According to r2SCAN+rVV10, butylphosphonic acid adsorbed on Co (0001), bare (simulation cell cross-section 1.47 nm²) has a shortest distance from the molecule's O to the surface's Co of 2.13 Å, an elongation of the molecule's most stretched P-O bond on adsorption of 4 % and a net Bader charge of the adsorbed molecule of -0.07 e.